DFT results

Task: estimate the r²SCAN + T-matrix and Boltzmann transport result for an Y atom occupying a Ga lattice site (YGa) in β-Ga2O3 (octahedral Ga position, charge q = 0, defect density 1e20 cm⁻³, isotropic average) (remark: this method missed its lab check).
Answer: lattice thermal conductivity κL at room temperature in the mass-only approximation for defect scattering 18.6 W/m·K and lattice thermal conductivity at room temperature with defect scattering from force-constant changes only 15.6 W/m·K

Task: estimate the HSE06 on r²SCAN geometries result for an O atom (bonded to 1 In, 1 Ga and 1 Zn; 3.90 Å from the defect) at interstitial H (charge -1; as a hydroxyl; nearest metals Zn at 2.6 Å, In at 2.6 Å, In at 2.7 Å, Ga at 3.0 Å and In at 3.4 Å) in a-InGaZnO4 (cooling rate 270 K/ps) (remark: such values missed their lab check; a learned potential made the glass; metals trap two of the electrons, and in HSE06 such forms are almost never as stable as charge +1).
Answer: ¹⁷O quadrupole coupling constant (C_Q) 5.21 MHz

Task: estimate the a collision-limit estimate on ωB97M(2)//PBE0-D3(BJ) with Lindemann falloff result for the gas-phase reaction CF2CCHC(CF2)OH → CF2CCHC(CF2)O + H (remark: not checked against measurements).
Answer: log k upper limit (base 10, k in s⁻¹) at 300 °C and 100 Pa N2 -14.1

Task: estimate the LDA result for polar orthorhombic (Pca21) HfO2 with Gd on 12.5% of the cation sites and compensating vacancies on 3.12% of the O sites (stress-free, one quasi-random Hf28Gd4O62 cell, single domain, axis 1 the long one and 3 along the polarization as counted from fluorite) (remark: not checked against measurements).
Answer: 33 component of the piezoelectric strain tensor d -1.9 pm/V, 31 component of the piezoelectric strain tensor d 2.8 pm/V, 32 component of the piezoelectric strain tensor d -3.0 pm/V, 15 component of the piezoelectric strain tensor d 5.4 pm/V, 24 component of the piezoelectric strain tensor d 10.4 pm/V and effective piezoelectric coefficient d33,f of a clamped film along c -2.09 pm/V

Q: What does HSE give for a Ge atom occupying a Si lattice site (GeSi) in beta-Si3N4 (most stable geometry for each charge state) (remark: not checked against measurements)?
A: The (2-/0) thermodynamic transition level above the valence band edge is 4.74 eV, the pressure coefficient of ε(0/-2) − EV is 8 meV/GPa and the pressure coefficient of the (0/-2) transition level relative to the conduction band, as depth below the CBM is 6 meV/GPa.

Q: What does optB88-vdW//rev-vdW-DF2 give for the formation of Me-amd* and Si* from SiC(CH3)(NCH3)2* on the (111) surface of iridium (Me-amd: N,N'-dimethylacetamidinate) (remark: the same calculation in rev-vdW-DF2 missed its lab check; no saddle was found on the path)?
A: The E_max(proposed path) − E(adsorbed reactant) is 0.00 eV.

Task: estimate the DD-r²SCAN result for a substitutional Y dopant (YSi) in diamond cubic Si in Fd-3m (spin magnetic moments of 0 and 1 μB in charge states +1 and 0, respectively) (remark: such values missed their lab check).
Answer: vertical emission energy for radiative capture of an electron by the defect in charge state +1 0.77 eV and vertical valence-band-to-defect transition energy, initial charge +1 0.38 eV

Task: estimate the r²SCAN+rVV10 result for the etch step (*O)3SiH + HF(g) + H2O(g) → (*O)2SiHF + *OH + H2O(g) (HF breaking the Si-O back bond, with H2O as the proton's relay) on SiO2(101) surface in the α-cristobalite phase with a silanol number of 4.9 OH/nm² (single silanols) (simulation box with 1.63 nm² in-plane area) (remark: this method missed its lab check on barriers; a better way to the gas may need less).
Answer: overall energy barrier (largest increase from any state to a subsequent one, including desorption) 1.34 eV